Computed values

Formula, Symmetry, Case, Method, Electron affinity [eV], measured
zinc-blende InSb, -, "(110) slab, 11.5 Å slab", DFT (LDA), 4.0, "electron affinity 4.59 eV (single crystal, (110) face, photoelectric threshold minus gap)"
CaH₄Mg, P2₁/m, "(100) slab, 5.8 Å slab", DFT (LDA), 2.9, -